HSE06 run on Pt5Al (P4/mmm), (110) surface, 9.8 Å film finished: vacuum work function = 5.33 eV
HSEsol run on Ru2GeSi (Fm-3m), (110) surface, 6.3 Å film finished: vacuum work function = 4.90 eV
HSEsol run on YCo2Ge2 (P4/nmm, No. 129), (100) face, film 6.0 angstroms in thickness finished: vacuum work function = 4.05 eV
GGA-PBEsol run on Hf5NbIn2 (I4/mmm, No. 139), (100) face, film 10.8 angstroms in thickness finished: vacuum work function = 4.13 eV
r²SCAN run on TiNb2Sn (F-43m, No. 216), (110) face, film 9.3 angstroms in thickness finished: vacuum work function = 4.32 eV
r²SCAN run on BaCa2Mg (P4/mmm, No. 123), (110) face, film 5.5 angstroms in thickness finished: vacuum work function = 2.51 eV
HSE06 run on Au2Ag (Pnma), (100) surface, 8.7 Å film (remark: doubtful: the k-mesh, or the interpolation on it, may be too coarse) finished: vacuum work function = 4.49 eV
TM run on IrCuZnGa (I-4m2, No. 119), (100) face, film 5.7 angstroms in thickness finished: vacuum work function = 4.63 eV
GGA-PBEsol run on MnRuCoSn (F-43m, No. 216), (110) face, film 4.3 angstroms in thickness finished: vacuum work function = 4.53 eV
SCAN+rVV10 run on Ta2NbW2Mo4 (C2/m, No. 12), (100) face, film 19.3 angstroms in thickness finished: vacuum work function = 4.35 eV
r²SCAN+SOC run on ScHfGe4 (Amm2, No. 38), (010) face, film 5.7 angstroms in thickness (remark: doubtful: the cells may differ in a second way, such as a distortion that only some of them made, so their differences needn't come from the stated change) finished: vacuum work function = 4.46 eV
LDA run on TaOI2, neutral I vacancy (site 1 of 2) in a sheet, 32-atom cell (remark: doubtful) finished: vacuum work function = 3.93 eV
GGA-PBEsol run on Tc2P3, (100)-oriented film, about 10 Å thick, with antimony in place of the outermost phosphorus finished: vacuum work function = 4.55 eV
HSE12 run on WMo2Co2 (I4mm, No. 107), (110) face, film 8.8 angstroms in thickness (remark: doubtful) finished: vacuum work function = 4.85 eV
MS0 run on Ti4O5 (I4/m, No. 87), (001) face, film 8.3 angstroms in thickness finished: vacuum work function = 1.94 eV
r²SCAN+SOC run on Zr5S2 (C2/c, No. 15), (001) face, film 15.9 angstroms in thickness finished: vacuum work function = 3.51 eV